DFT results

| formula | case | method | Q_Bader(Er), mean [e] | Q_Bader(Hf), mean [e] | Q_Bader(O), mean [e] |
|---|---|---|---|---|---|
| Er-doped antipolar orthorhombic Pbca HfO2 with 6.25% Er on the cation sites and 1.56% charge-compensating O vacancies on the O sites | clamped to the polar phase's (111) plane at -2% biaxial strain, in its own lowest orientation, one quasi-random Hf30Er2O63 cell | r²SCAN+rVV10 | 2.21 | 2.72 | -1.37 |